Calculated properties

| compound | symmetry | method | result | expt. |
|---|---|---|---|---|
| LiCa7Ge3H3 | Pnma, #62 | r²SCAN shifted to the HSE06 gap | theoretical offset of the absorption onset above the band gap 0.18 eV; direct absorption edge (α = 10 μm⁻¹) 1.71 eV; 589 nm absorption coefficient due to k-conserving transitions 29 per μm; ideal solar cell efficiency for a 0.5 μm thick absorber with direct absorption only 28.4 % | - |
| RuRh4 | R-3m | r2SCAN | shear modulus G 174 GPa; elastic modulus 436 GPa; ν 0.25; theoretical density 12.5 g cm⁻³; bulk modulus under hydrostatic loading 293 GPa; universal anisotropy 0.30 | - |
| Zn7Mo6O24 | P-1, #2 | r²SCAN+U | occupation n_3d per Zn atom 9.9; occupied Zn 3d band centre relative to the VBM -6.45 eV; occupation n_4d per Mo atom 3.4; occupied Mo 4d band centre relative to the VBM -6.15 eV; occupation n_2p per O atom 4.9; occupied O 2p band centre relative to the VBM -4.88 eV | - |
| CrZr2Se4 | C2/m, #12 | r2SCAN | logarithmic derivative of the magnetic moment with respect to volume 0.57; bulk modulus under hydrostatic loading 57.5 GPa | - |
| C17H15N2O2 | Cc | r²SCAN+rVV10 shifted to the HSE06 gap | theoretical offset of the absorption onset above the band gap 1.18 eV; direct absorption edge (α = 10 μm⁻¹) 3.21 eV; 589 nm absorption coefficient due to k-conserving transitions 0.00 per μm; ideal solar cell efficiency for a 0.5 μm thick absorber with direct absorption only 2.5 % | - |
| Ba2RhPtZn6 | Fm-3m, #225 | r2SCAN | abs. cross section per particle volume (small sphere in water, 400–700 nm) 11 μm²/μm³; abs. cross section per particle volume (small sphere in water, 700–1350 nm) 10 μm²/μm³ | - |
| C14H13IN2O3 | P-1, #2 | r²SCAN+rVV10 | hole mass m_h at 4 degrees from [101] 1.9 m0; hole mass m_h at 11 degrees from [10−1] 7.4 m0; hole mass 2° off the (010) normal 43 m0 | - |
| C7H4Ag3O5P | P21/c | r²SCAN+rVV10 | energy spacing of the two uppermost valence bands 0.00 eV | - |
| Ni9GeAs2 | P4/mmm, #123 | r2SCAN | abs. cross section per particle volume (small sphere in water, 400–700 nm) 18 μm²/μm³; abs. cross section per particle volume (small sphere in water, 700–1350 nm) 2.2 μm²/μm³ | - |
| Na3LaU2S6 | C2/m, #12 | r2SCAN | shortest U–S bond length 2.83 Å; shortest La–S bond length 2.89 Å; shortest Na–S bond length 2.93 Å | - |
| ScIrAl2 | Cmcm, #63 | r2SCAN | avg. Bader vol. (Sc) 11.4 Å^3; avg. Bader vol. (Ir) 36.2 Å^3; avg. Bader vol. (Al) 10.6 Å^3 | - |
| Ba2In3Ge2 | C2/m, #12 | r2SCAN | width of the photon-energy range with hyperbolic dispersion 0.00 eV; average imaginary part of the interband relative permittivity (800–2500 nm) 45 | - |
| La3Ni7Ge4 | C2/m, #12 | r2SCAN | avg. Bader vol. (La) 20.2 Å^3; avg. Bader vol. (Ni) 14.4 Å^3; avg. Bader vol. (Ge) 18.4 Å^3 | - |
| SrBi(BO3)2 | C2/c, #15 | r2SCAN | CIELAB lightness L* 43; CIE a* -6; CIELAB yellow-blue coordinate b* 3; CIELAB chroma C* 6 | - |
| CuGaTeS | Cc, #9 | r2SCAN | S quadrupolar coupling magnitude 11.6 MHz; highest pure quadrupole resonance frequency of sulfur 6.62 MHz | - |
| GdNi9In2 | P4/mbm, #127 | r2SCAN | occupation n_5d per Gd atom 2.4; Gd 5d-band center vs. E_F (occupied states) -2.83 eV; occupation n_4f per Gd atom 7.1; Gd 4f-band center vs. E_F (occupied states) -5.07 eV; occupation n_3d per Ni atom 8.8; Ni 3d-band center vs. E_F (occupied states) -2.10 eV | - |
| Ni5GeSb | P4/mmm | r2SCAN | real dielectric function ε_1(633 nm) -3.8; imaginary part of the relative permittivity at 633 nm 18 | - |
| OsO2 | Pa-3, #205 | r2SCAN | shear modulus G 170 GPa; elastic modulus 438 GPa; ν 0.29; theoretical density 12.7 g cm⁻³; bulk modulus under hydrostatic loading 341 GPa; universal anisotropy 0.14 | OsO2 (phase not stated): density 11.4 g/cm³ (tetragonal) |
| YbU(BO3)2 | R-3 | r²SCAN+U | N(E_F) 0.92 per eV per atom | - |
| AcAlIO6 | P312, #149 | r2SCAN | onset of interband transitions 3.17 eV; solar energy absorption of an opaque layer 87 %; T_vis of a 10 nm film 95 %; width of the photon-energy range with hyperbolic dispersion 0.00 eV; average imaginary part of the interband relative permittivity (800–2500 nm) 0.00 | - |
| La3Ru2Pd2Ge4 | Immm, #71 | r2SCAN | real dielectric function ε_1(633 nm) 5.1; imaginary part of the relative permittivity at 633 nm 13 | - |
| Ba2MnSi2O7 | P42/mnm | r²SCAN+U shifted to the HSE06 gap | direct absorption edge (α = 1 μm⁻¹) 5.30 eV; theoretical offset of the absorption onset above the band gap 0.74 eV; direct absorption edge (α = 10 μm⁻¹) 6.83 eV; 589 nm absorption coefficient due to k-conserving transitions 0.00 per μm; ideal solar cell efficiency for a 0.5 μm thick absorber with direct absorption only 0.0 % | - |
| Ca3Pd9GeB2 | P-3m1, #164 | r2SCAN | abs. cross section per particle volume (small sphere in water, 400–700 nm) 21 μm²/μm³; abs. cross section per particle volume (small sphere in water, 700–1350 nm) 6.6 μm²/μm³ | - |
| ordered Hg0.5Cd0.5Te | I-42d, #122 | r²SCAN+rVV10 | occupation n_5d per Hg atom 10; occupied Hg 5d band centre relative to the VBM -6.82 eV; occupation n_4d per Cd atom 10; occupied Cd 4d band centre relative to the VBM -8.52 eV; occupation n_5s per Te atom 1.9; occupied Te 5s band centre relative to the VBM -11.10 eV | - |